Simulation summary

Task: estimate the GGA-PBEsol result for SrPoF6 (No. 148).
Answer: cell volume per atom 13.9 Å^3/atom

Q: What does r2SCAN+rVV10 give for ZrCuKTe3 (No. 63)?
A: The density is 5.53 g cm⁻³, the decomposition energy (negative if stable) is -31 meV per atom, the cohesion energy is 4.04 eV per atom and the total DOS at the Fermi energy is 0.05 per eV per atom.

Q: What does r²SCAN give for Sn4NiLu (No. 63)?
A: The energy width of the hyperbolic regime is 0.00 eV, the C* is 3, the CIE L* is 83, the a* (redness/greenness) is -1, the color coordinate b* is 2 and the lowest principal plasma energy is 2.64 eV.

Q: What does r2SCAN+rVV10 give for NbBa3As3O (No. 62)?
A: The net magnetic moment μ is 0.00 μB/atom.